Computed values

harmonic transition-state theory on r²SCAN+rVV10//rev-vdW-DF2 predicts that the reaction Ir(cod)(Cp)* → Ir(cod)* + (Cp)* on Ir(111) precovered with 5.6 CO per nm² (1.61 nm² cell, cod: 1,5-cyclooctadiene) (remark: the same calculation in rev-vdW-DF2 missed its lab check on clean surfaces' barriers; the path may rise further; any barrier to entering the layer is left out; only an estimate, as no saddle converged; may be too fast, as any rise to the separated fragments isn't counted) has a log10 of the reaction probability per collision from the gas (300 °C, if the layer doesn't block it) of 0.0.

r²SCAN+rVV10 gives the band of the Si-O stretch of O bonded to Mo and Si (mixed with the Mo-O stretch of O bonded to Mo and Si; motion of the slab's own bonds; one mode per cell) at the reacting site after the step O-H* + MoO2Cl2 → O-MoO2Cl* + HCl on silicon (111) surface terminated with one OH group per outermost atom (A_cell = 1.2 nm²) (remark: an idealized termination; the product may have lower forms) a mean length of the stretching bonds of 1.699 Å, a Cartesian force constant between the bond's two atoms (along the bond) of 14.3 eV/Å² and a share of the named motion in the band of 46 %.

PBEsol with spin–orbit coupling + Landauer transport gives O at the Σ = 9 (114)[1-10] symmetric tilt grain boundary in bcc W (interstitial solute, areal density 1.17 nm⁻²) (remark: the same calculation in r2SCAN missed its lab check on pure metals' clean boundaries; may not be converged) a specific resistance added to the clean boundary's of -0.010 fΩ m², a specific resistance of 1.59 fΩ m², a mean electron reflection probability of 56.2 % and a Landauer conductance per area of 0.3532 ×10¹⁵ S/m².

r²SCAN+rVV10 predicts that a gain peak (mostly the Si-O stretch of O bonded to Si and Sn) in the infrared difference spectrum (after less before, reacting groups only, field normal to the surface, 20 cm-1 line width) of the step O-SiMe3* + Sn(NMe2)4 → O-Sn(NMe2)3* + SiMe3(NMe2) (earlier: SiMe3(NMe2) binds at O-H and loses NMe2 as HNMe2) on hydroxylated α-cristobalite SiO₂(101) (single silanols, 4.9 OH/nm²) (A_cell = 1.6 nm²) (remark: not checked against measurements; the product may have lower forms) has an infrared intensity gained (per cell, as that of one line of the same height) of 230 km/mol.